RPBE-D3//r²SCAN+rVV10 predicts that atomic Cl adsorbed on bare α-quartz SiO2(0001), closed by siloxane bridges (coverage 0.70 per nm²) (remark: not checked against measurements) has an adsorption energy (negative if bound) of -0.21 eV and an adsorption energy (against half a free Cl2 molecule) of 1.09 eV.
RPA+rSE@PBEsol//r²SCAN+rVV10 gives SiMe3Cl adsorbed on amorphous HfO2 with 6.7 F per nm² (coverage 0.84 per nm², intact) (remark: not checked against measurements; one small patch, and a learned potential made the glass; the surface is metastable, as it has a lower form) an adsorption energy (negative if bound) of -0.93 eV.
RPBE-D3//r²SCAN+rVV10 predicts that iPrOH adsorbed on Si(111), with one H on each top Si atom (coverage 0.87 per nm², intact) (remark: not checked against measurements) has an adsorption energy (negative if bound) of -0.26 eV.
r²SCAN+rVV10 gives H$_2$S adsorbed on OH-terminated amorphous Al$_2$O$_3$ (7.2 OH nm⁻²) (coverage 0.90 per nm², intact) (remark: not checked against measurements; one small patch, and a learned potential made the glass; the surface is metastable, as it has a lower form) an adsorption energy (negative if bound) of -0.62 eV.